First-principles data

## In2O3 with an amorphous structure, O atom (bonded to 3 In; to 4 In without the defect; 2.39 Å from the defect) at an O vacancy (charge +2; the missing O was bonded to 4 In; nearest metals In at 2.1 Å, In at 2.1 Å, In at 2.6 Å, In at 3.0 Å and In at 3.5 Å)
LAK on r²SCAN geometries results
remark: such values missed their lab check; a learned potential made the glass
C_Q(¹⁷O): 4.09 MHz

## homogeneous gas-phase protolytic reaction between SnCl3I and HI producing SnCl2I2 and HCl
transition-state theory with Eckart tunneling on ωB97M-V//ωB97X-D3(BJ) results
remark: this method missed its lab check on rates
log10 of the fraction of collisions leading to reaction at 100 °C (high-pressure limit): -15.2
log10 of the fraction of collisions leading to reaction at 200 °C (high-pressure limit): -12.8
log10 of the fraction of collisions leading to reaction at 300 °C (high-pressure limit): -11.2
log10 of the fraction of collisions leading to reaction at 400 °C (high-pressure limit): -10.0

## germanium vacancy near the interface of HfO2/SiO2 on Si0.75Ge0.25(001) coherently strained to Si, 1.7 Å into Si0.75Ge0.25 from interface 4, lower (001) face of Si0.75Ge0.25 against SiO2, site bonded to 4 Si
HSE06 hybrid DFT results
remark: one site in one model; the defect moves or rebonds away from this site; this method missed its lab check
isotropic part of the 29Si hyperfine tensor at the atom with the largest spin, charge state -1: -847.1 MHz

## Ru(0001) with one fcc-bound H atom per top-layer Ru atom, Mo atom (in C12H31MoN4, which has no bond to the surface; bonded to 4 N) of reacted Mo(NtBu)2(NMe2)2 (turned into C12H31MoN4 (with H from the slab, with no bond to the surface)), coverage = 0.63/nm2
r²SCAN ΔSCF on r²SCAN+rVV10 geometries results
remark: not checked against measurements; other products may be lower; a charge-transfer final state, so the main line may lie higher; less sure for a transition metal in a compound
core-level Mo 3d5/2 binding-energy shift (relative to Mo bonded to 4 N in gaseous Mo(NtBu)2(NMe2)2, after adding the adsorbate-free surface's work function): 0.21 eV
final-state (screening) part of the Mo 3d5/2 shift (relative to Mo bonded to 4 N in gaseous Mo(NtBu)2(NMe2)2, after adding the adsorbate-free surface's work function): -2.15 eV

## wurtzite gallium nitride, Cd–In defect pair (Cd(Ga)–In(Ga)), charge +1, spin 1, about C1 symmetry, nucleus: Ga with 4 N at 1.94 Å, 3.9 Å from the atom with the most spin
HSE06 hybrid DFT results
remark: the isotropic part lacks core polarization
isotropic hyperfine parameter a(⁶⁹Ga): -47.4 MHz
axial hyperfine coupling constant b of ⁶⁹Ga (with A∥ = a + 2b): 1.24 MHz

## gas-phase dissociation WOCl4(thf)⁻ → WCl4(thf)⁻ + O, thf: tetrahydrofuran
ωB97M-V//ωB97X-D3(BJ) results
remark: not checked against measurements; far from the other functionals
dissociation energy D_0: 7.08 eV

## antipolar orthorhombic (Pbca) Hf0.5Zr0.5O2 with Ba on 6.25% of the cation sites and W on 6.25% of the cation sites, stress-free, one quasi-random Hf14Zr14Ba2W2O64 cell
HSE06 on r²SCAN+rVV10 geometries results
remark: not checked against measurements
highest occupied energy level vs. that of the polar Pca2_1 polymorph, aligned on the anions: 0.29 eV
conduction band edge relative to that of the polar Pca21 phase, with levels aligned at the anions: -0.15 eV

## amorphous Ga2O3, Ga atom (bonded to 5 O; 3.52 Å from the defect) at interstitial H (charge -1; as H on metal; nearest metals Ga at 1.6 Å, Ga at 2.3 Å, Ga at 3.0 Å, Ga at 3.1 Å and Ga at 3.2 Å)
r2SCAN meta-GGA results
remark: such values missed their lab check; a learned potential made the glass; usually not the lowest form at this charge
⁷¹Ga quadrupolar coupling constant C_Q: -24.9 MHz
electric-field-gradient (EFG) asymmetry η: 0.58

## initially clean rutile GeO2(110) with 0.9 O atoms per nm² each replaced by 2 Cl atoms, reaction O(surface) + Cl2(g) → 2 Cl(surface) + 1/2 O2(g), in-plane supercell area: 1.07 nm2
HSE06//r²SCAN+rVV10 results
remark: not checked against measurements; sensitive to the slab's thickness
ΔEr averaged over coverage from 0 to this value: -0.27 eV

## the reaction HF* → F* + H* on Rh(100)
optB88-vdW//rev-vdW-DF2 results
remark: not checked against measurements
reaction energy with each species adsorbed separately: -0.47 eV

## 3.12 cat.% Mg-doped tetragonal ZrO2 (P42/nmc) with 1.56% compensating plus 3.12% uncompensated vacancies on the O sites, zero external stress, random alloy modelled by one Zr31MgO61 SQS
r²SCAN+rVV10 results
effective coordination number of magnesium: 5.1
mean bond length around Mg: 2.100 Å
effective coordination number of zirconium: 6.5
mean bond length around Zr: 2.153 Å
effective coordination number of oxygen: 3.4
mean bond length around O: 2.152 Å

## gaseous CClBrI2, name: bromochlorodiiodomethane
binary-encounter-Bethe (BEB) theory on G0W0 levels//ωB97X-D3(BJ) results
remark: not checked against measurements
k_ion (Maxwellian electrons, kBT = 2 eV): 8.8e-16 m³/s
k_ion (Maxwellian electrons, kBT = 3 eV): 6.6e-15 m³/s
k_ion (Maxwellian electrons, kBT = 5 eV): 3.8e-14 m³/s
k_ion (Maxwellian electrons, kBT = 10 eV): 1.7e-13 m³/s

## lone yttrium adatom on monolayer WSe2
transition-state theory on HSE06//r²SCAN+rVV10 results
remark: the same calculation in r2SCAN+rVV10 missed its lab check on barriers; the prefactor is assumed, and may be tenfold off
Γ_hop per path in the easiest direction at 25 °C: 5800 s⁻¹
Γ_hop per path in the easiest direction at 100 °C: 480000 s⁻¹
Γ_hop per path in the easiest direction at 250 °C: 7.8e+07 s⁻¹
Γ_hop per path in the easiest direction at 400 °C: 1.4e+09 s⁻¹

## HZO [Pc, no. 7], Au-on-Hf substitution (Au(Hf)), spin magnetic moments of 1 and 0 μB in charge states -4 and -5, respectively, metastable in charge state -4
r2SCAN meta-GGA results
remark: one charge is never the lowest (negative U); it has rearranged away from the named sites; an unsure charge correction; such values missed their lab check
Franck–Condon shift dFC in charge state -4, from the geometry of charge state -5: 0.98 eV
S (q = -4, from the q = -5 geometry): 40
effective phonon energy at charge -4, -4/-5 configuration coordinate: 19 meV
Franck–Condon shift dFC in charge state -5, from the geometry of charge state -4: 1.07 eV
S (q = -5, from the q = -4 geometry): 42
effective phonon energy at charge -5, -4/-5 configuration coordinate: 21 meV

## amorphous oxide of In and Zn in the atomic ratio 5:1, O atom (bonded to 3 In and 1 Zn; 3.99 Å from the defect) at interstitial H (charge -1; as H on metal; nearest metals In at 1.9 Å, In at 1.9 Å, In at 3.2 Å, In at 3.2 Å and In at 3.5 Å)
LAK on r²SCAN geometries results
remark: such values missed their lab check; a learned potential made the glass; usually not the lowest form at this charge; includes a lasting rearrangement of the glass; the sign means little, as η is near 1
C_Q(¹⁷O): -0.98 MHz

## copper [Fm-3m, no. 225], random substitution of copper by germanium, 5.8 defects per 100 lattice sites, static lattice, directionally averaged
PBEsol + Kubo-Greenwood results
residual resistivity ρ0: 14.3 μΩ-cm
ρ_res/c (c = defect concentration): 2.5 μΩ cm per % of sites